Simulation summary

- In$_{2}$O$_{3}$ in the amorphous state, In atom (bonded to 5 O; to 6 O without the defect; 2.46 Å from the defect) at an O vacancy (charge 0; the missing O was bonded to 4 In; nearest metals In at 2.0 Å, In at 2.2 Å, In at 2.5 Å, In at 2.5 Å and In at 3.4 Å): LAK on r2SCAN geometries (remark: such values missed their lab check, which had only other elements; a learned potential made the glass; it may ionize in a larger cell) quadrupole coupling C_Q of ¹¹⁵In 201 MHz
- H interstitial in amorphous In-Mg-Zn-O (In:Mg:Zn = 3:1:2): HISS (remark: a learned potential made the glass; not checked against measurements) standard deviation over sites of the transition level (+1/-1, counting only the hydride at -1) 0.27 eV
- CuAu-I ordered InGaAs2 (space group P-4m2), S on As's site next to a vacancy of As, In and Ga in alternate (001) planes (the real alloy is mostly random), charge 0, atom: S with 2 Ga at 2.41 to 2.42 Å and 1 In at 2.58 Å, part of the defect: PBEsol ΔSCF on r2SCAN geometries (remark: such values missed their lab check, which had only other elements; one k-point can split like atoms by about 0.3 eV) core-level S 2p binding-energy shift (relative to S on As's site at charge +1) -0.61 eV
- a-In-Zn-O (cation ratio In:Zn = 1:2), Zn atom (bonded to 4 O; to 5 O without the defect; 2.68 Å from the defect) at an O vacancy holding one H (charge +1; as H on metal; the missing O was bonded to 3 In and 2 Zn; nearest metals Zn at 1.9 Å, In at 2.1 Å, In at 2.5 Å, In at 2.7 Å and Zn at 2.7 Å): DFT-r2SCAN (remark: not checked against measurements; a learned potential made the glass; without the cell's charged background, about 0.2 eV higher per unit of positive charge; with the core hole its sign may differ) initial-state Zn 1s binding-energy shift (relative to its element's mean in the defect-free film) -0.08 eV, initial-state Zn 1s binding-energy shift (relative to the same atom without the defect) -0.06 eV